First-principles data

Formula, Space group, System, Method, Remark, Result
CH2* → CH* + H* on Mo(110), -, -, rev-vdW-DF2, not checked against measurements, reaction energy for separately adsorbed reactants and products -0.77 eV
"F-terminated bixbyite In2O3(111) (fluorinated, 3.4 bridging F nm⁻²) with an additional 2.3 HF nm⁻² adsorbed", -, 1.78 nm^2 surface supercell, r2SCAN+rVV10, "a rebuilt layer, which a real surface needn't reach", Q_Bader (mean) of added H bound to 1 O 0.63 e; average H–O bond length of added H bonded to 1 O 0.976 Å
"Pca2₁ ZrO2 with 6.25% Gd on cation sites, compensated by vacancies on 1.56% of O sites", -, "coherent with the (001) plane of the polar phase at +1% biaxial strain, in its own most stable orientation, one SQS supercell (Zr30Gd2O63)", r2SCAN+rVV10, -, "effective coordination number (ECN) of Gd 6.9; d_mean(Gd), bond length 2.329 Å; effective coordination number (ECN) of Zr 6.6; d_mean(Zr), bond length 2.146 Å; effective coordination number (ECN) of O 3.3; d_mean(O), bond length 2.151 Å"
elementary step Al(CH3CH(CH2)CH3)3Cl* + Rh(PF3)2* → Al(CH3CH(CH2)CH3)2Cl* + Rh(CH3CH(CH2)CH3)(PF3)2* on the mixed Al/Rh termination of RhAl(110), -, -, harmonic transition-state theory on r2SCAN+rVV10//rev-vdW-DF2, the same calculation in rev-vdW-DF2 missed its lab check on barriers; an adsorbate has partly split, "lg(k_rev/s⁻¹) at 300 °C, site-normalised, unit coverages -3.4"
surface step CH3C(O)CCHC(CCH)CH(CH)CH2* + O* → CH3C(O)CCHC(CCH)CH(C)CH2* + OH* on the (10-15) face of ruthenium, -, -, optB88-vdW//rev-vdW-DF2, not checked against measurements, reaction energy for separately adsorbed reactants and products 0.29 eV
amorphous GaZnO_x (Ga/Zn = 1/1), -, "O atom (of a hydroxyl; neighbours Ga at 1.90 Å (which has 4 O), Zn at 2.14 Å (4 O), Zn at 2.33 Å (4 O); H at 0.989 Å; 0.99 Å from the defect) at interstitial H (charge +1; as a hydroxyl; nearest metals Ga at 2.4 Å, Ga at 2.6 Å, Zn at 2.6 Å, Zn at 2.6 Å and Zn at 2.6 Å)", LAK on r2SCAN geometries, such values missed their lab check; a learned potential made the glass; includes a lasting rearrangement of the glass, ¹⁷O C_Q -5.53 MHz; η (EFG) 0.10
alpha-quartz SiO2, P3221, N on O's site, DD-RSH-CAM, -, "nearest-neighbour distance d_NN of N (neighbour: Si), charge +1 1.81 Å; N dopant offset from the lattice site at q = +1 0.13 Å; nearest-neighbour distance d_NN of N (neighbour: Si), charge 0 1.69 Å; N dopant offset from the lattice site at q = 0 0.14 Å; nearest-neighbour distance d_NN of N (neighbour: Si), charge -1 1.60 Å; N dopant offset from the lattice site at q = -1 0.21 Å"
CH3CH2CH3 on W(110), -, -, r2SCAN+rVV10//rev-vdW-DF2, the same calculation in rev-vdW-DF2 missed its lab check on binding energies, adsorption free energy in the harmonic approximation at 200 °C and 10 Pa 0.60 eV; adsorption free energy in the harmonic approximation at 300 °C and 10 Pa 0.82 eV; adsorption free energy in the harmonic approximation at 400 °C and 10 Pa 1.04 eV